CdPb<sub>5</sub>S<sub>5</sub>Se (P3m1), +1% strain applied along the [0001] axis
functional: HISS+SOC
calculated energy gap: 0.66 eV

Ti3InN (Cmmm)
functional: MVS
calculated energy gap: 0.00 eV

CdCu<sub>2</sub>S<sub>4</sub>Si (I-42m)
functional: RS-DDH
calculated energy gap: 2.16 eV
experimental value: CdCu2S4Si (wurtz-stannite, Pmn21): band gap 2.45 eV (300 K, indirect)

B20 CoSi (P2<sub>1</sub>3), +1.5% strain applied along the [111] axis
functional: HSE
calculated energy gap: 0.00 eV

ordered Al<sub>0.5</sub>In<sub>0.25</sub>Ga<sub>0.25</sub>As<sub>0.25</sub>Sb<sub>0.75</sub> (Amm2)
functional: HISS+SOC
calculated energy gap: 0.15 eV

RhTe<sub>2</sub>Ti<sub>6</sub> (P-62m)
functional: r²SCAN
calculated energy gap: 0.00 eV

La2MnO4 (I4/mmm)
functional: PBEsol+SOC
remark: not the ground state
calculated energy gap: 0.00 eV

Pb<sub>5</sub>Se<sub>6</sub>Zn (C2/m)
functional: HSE
calculated energy gap: 1.22 eV

Au<sub>4</sub>CuGa (Cmmm)
functional: SCAN+rVV10
calculated energy gap: 0.00 eV

hcp Fe (P63/mmc), +1.5% shear strain between [0001] and [1-100]
functional: HSE
calculated energy gap: 0.00 eV
experimental value: unstrained Fe (phase not stated): band gap 0 eV (a metal, no gap)

IrPt2Zn (P4/mmm)
functional: r²SCAN
calculated energy gap: 0.00 eV

Br<sub>2</sub>ClY (C2/m), +1.5% equibiaxial strain in (001)
functional: r2SCAN+D3(BJ)
calculated energy gap: 4.42 eV

B<sub>2</sub>Ir<sub>2</sub>LaN (I4/mmm), +1.6% strain applied along the [001] axis
functional: HSE03
calculated energy gap: 0.00 eV

ordered CdSn<sub>0.5</sub>Si<sub>0.5</sub>P<sub>2</sub> (I-4)
functional: r²SCAN
calculated energy gap: 1.58 eV

C<sub>2</sub>KPtRb (P3m1)
functional: GW (G₀W₀@r2SCAN)
calculated energy gap: 1.80 eV

Zn2In3AlO8 (R-3m)
functional: r²SCAN
calculated energy gap: 2.31 eV